Calculated properties

hydroxylated anatase TiO2(001), with 4.7 terminal OH per nm², surface Ti atom (bonded to 4 O, and to O of the adsorbate; 1.5 Å below the adsorbate-free surface's top heavy atom) beside reacted MeCHO (turned into C2H5O2 (with OH from the slab, on Ti)), coverage 0.78 per nm²
functional: r²SCAN+rVV10
remark: the real surface's full reconstruction is left out; other products may be lower
minimum bond distance r_min(Ti–O): 1.78 Å
max. Ti-O bond distance: 2.04 Å
Ti–O(ads) bond length: 1.78 Å